DFT results

Formula & Symmetry & System & Method & Remark & Result & experiment \\
\hline
Li$_3$Al(BO$_3$)$_2$ & P$\bar{1}$, #2 & - & r2SCAN & - & vibrational free energy (50 K) 103 meV/atom; vibrational free energy (100 K) 102 meV/atom; vibrational free energy (200 K) 97 meV/atom; vibrational free energy (298 K) 86 meV/atom; vibrational free energy (600 K) 25 meV/atom; vibrational free energy (1000 K) -106 meV/atom & - \\
As$_2$Se$_2$S & R$\bar{3}$m, #166 & hole carriers & r2SCAN+SOC & The undoped crystal's own electrons and holes change the coefficient by 10 μV/K or more up to 10¹⁸ per cm³ at 600 K and up to 10¹⁹ at 900 K, and the second set's often at heavier doping and lower temperature too. Those values hang on the gap, and on giving electrons and holes the same relaxation time. r2SCAN usually makes a gap too narrow. HSE06 gives these bands a gap of 0.80 eV & Seebeck coefficient at 600 K (doping 1e+18 per cm³) 610 μV/K; Seebeck coefficient at 600 K (doping 1e+19 per cm³) 461 μV/K; Seebeck coefficient at 600 K (doping 1e+20 per cm³) 270 μV/K; Seebeck coefficient at 600 K (doping 1e+21 per cm³) 106 μV/K & - \\
C40 NbSi2 & P6422 & - & r2SCAN & - & plasma energy (a) 3.1 eV; plasma energy (c) 4.0 eV & plasma energy = 2 eV (in the basal plane, optical), plasma energy = 2.3 eV (along c, optical) \\
Y$_3$RuO$_6$ & R$\bar{3}$, #148 & - & r2SCAN and HSE06 & - & static permittivity 15.2 & - \\
RbEr(SeO$_3$)Cl$_2$ & P2$_1$/c, #14 & - & r2SCAN & - & isochoric specific heat at 298 K 0.375 J/(g K) & - \\
SrPdP & P6$_3$/mmc, #194 & - & r2SCAN & - & plasma energy 4.8 eV; root mean square Fermi speed 0.66 ×10⁶ m/s; coupling weighted logarithmic mean phonon energy 14 meV; coupling weighted root mean square phonon energy 18 meV; lambda times mean square phonon energy 160 meV²; phonon energy below which half of lambda lies 13 meV & - \\
Cs$_2$TlTaO$_4$ & Imm2, #44 & - & r2SCAN & - & energy of formation -2.23 eV per atom & - \\
Cu$_2$CdSiSeS$_3$ & Cm, #8 & CB electrons & HSE06+SOC & - & Seebeck coefficient at 300 K (doping 1e+18 per cm³) -294 μV/K; Seebeck coefficient at 300 K (doping 1e+19 per cm³) -122 μV/K; Seebeck coefficient at 300 K (doping 1e+20 per cm³) -32 μV/K & - \\
ordered Mg$_{0.5}$Zn$_{0.5}$Se & R3m, #160 & - & r2SCAN+rVV10 & - & rms displacement along one axis at 298 K (Mg) 0.121 Å; rms displacement along one axis at 298 K (Zn) 0.120 Å; rms displacement along one axis at 298 K (Se) 0.108 Å & - \\
CaAg$_2$SiTe$_4$ & I$\bar{4}$2m, #121 & CB electrons & r2SCAN+SOC & - & Seebeck coefficient at 900 K (doping 1e+18 per cm³) -672 μV/K; Seebeck coefficient at 900 K (doping 1e+19 per cm³) -475 μV/K; Seebeck coefficient at 900 K (doping 1e+20 per cm³) -282 μV/K; Seebeck coefficient at 900 K (doping 1e+21 per cm³) -110 μV/K & - \\
SrSc$_2$F$_8$ & C2/m, #12 & - & r2SCAN & - & electronic permittivity 2.63; ionic permittivity 9.75; refractive index 1.62; birefringence 0.040; reflectance below the gap 0.056; electronic polarisability 10.7 Å³ per formula unit & - \\
Cu2MgSiSe2S2 & Fmm2 & - & r2SCAN & - & mean on site force constant (Cu) 63 N/m; mean on site force constant (Mg) 93 N/m; mean on site force constant (Si) 254 N/m; mean on site force constant (Se) 152 N/m; mean on site force constant (S) 162 N/m & - \\